DFT results

α-cristobalite SiO2(101) surface with a single-silanol density of 4.9 nm⁻², reaction O-Hf(NEtMe)3* + iPrOH → O-Hf(NEtMe)2(OiPr)* + HNEtMe (co-reactant's ligand exchange; following O-H* + Hf(NEtMe)4 → O-Hf(NEtMe)3* + HNEtMe; the grafted Hf is bonded to one O and one OH of the surface), surface cell area 1.63 nm² / transition-state theory on r²SCAN+rVV10 (remark: this method missed its lab check on barriers; the products lie above the transition state) / lg(k/s⁻¹), adsorbed state → TS, at 100 °C 10.1 / lg(k/s⁻¹), adsorbed state → TS, at 200 °C 10.7 / lg(k/s⁻¹), adsorbed state → TS, at 300 °C 11.1 / lg(k/s⁻¹), adsorbed state → TS, at 400 °C 11.3